With HSE06, we obtain for Na2NiSc2O5 in R3m a theoretical least direct gap of 4.59 eV.
Calculations on Hf2TiNbGa2 in P-4m2 with r2SCAN yield a shear modulus of 54 GPa and a Young's modulus of 143 GPa.
With r2SCAN, we obtain for CoN2 in Pa-3 a density of 6.23 g/cm³, an energy above competing phases of 232 meV/atom, a cohesive energy of 4.55 eV/atom and a states at Fermi level of 0.52 per eV per atom.
Calculations on Cu2InGaSe4 in I-4 with r2SCAN yield a magnetic moment of 0.00 μB per atom.
With r2SCAN+U, we obtain for Cu5Co13O24 in I-4m2 a volume of 9.3 Å³ per atom.
With r2SCAN, we obtain for Mn3CuC in Pm-3m a bulk modulus of 116 GPa.
Calculations on AlPO4 in Imma with DD-RSH-CAM yield a theoretical excess of the least direct gap over the band gap by DD-RSH-CAM of 0.00 eV.
With r2SCAN+rVV10, we obtain for TiAuP in Pm a formation energy of -0.84 eV per atom.
Calculations on K2NiF4-type Sr2CrO4 with r2SCANh yield a magnetic moment of 0.00 μB per atom.
Calculations on Ti7Si3 in P-1 with r2SCAN yield a formation energy of -0.62 eV per atom.
With r2SCAN, we obtain for the Rb6Ba2CaI12 (11-20) surface in R-3 an ionization energy of 5.58 eV.
Calculations on Cs10MnGa9O20(OH)4 in P1 with a fit to the RPA's screening (on r2SCAN's bands) yield an inverse range of the screening of 1.31 Å⁻¹.
Calculations on the MgCN2 (130) surface in C2/m with r2SCAN+rVV10 yield a surface energy of 0.65 J/m².
Calculations on GeP2 in Pnma with r2SCAN yield a shear modulus of 17 GPa and a Young's modulus of 41 GPa.
Calculations on Cs4Cu5ZnHf2F24 in C2/m with r2SCAN+U yield a shear modulus of 20 GPa and a Young's modulus of 52 GPa.
Calculations on K4MoO4 in P-421c with r2SCAN yield a formation energy of -1.74 eV per atom.
Calculations on MnNb2N3 in P63/mcm with r2SCAN yield a largest atomic moment of 3.91 μB, a magnetisation of 0.00 T, a size of the spin polarisation at Fermi level of 0.00 % and a lead of parallel spins over the best other order of -107 meV per magnetic atom.
With PBEsol, we obtain for Ni4SbAs3 in Cmcm a bulk modulus of 147 GPa.
Calculations on CuInSn2SiN4 in P21/c with r2SCAN+rVV10 yield a formation energy of -0.26 eV per atom.
With r2SCAN+rVV10, we obtain for the InGa3As4 (110) surface in P-43m a surface energy of 0.79 J/m².
With r2SCAN, we obtain for VCr2Cu in P4/nmm a formation energy of 0.10 eV per atom.
With r2SCAN, we obtain for BaSrMgWO6 in F-43m a shear modulus of 87 GPa and a Young's modulus of 217 GPa.
With r2SCAN+U, we obtain for Ac2FeAlO6 in P4/nbm a mass that the first step gives off as O2 of 3.8 %.
Calculations on BeSiN2 in Pmc21 with HSE06 yield a theoretical band gap of 6.39 eV.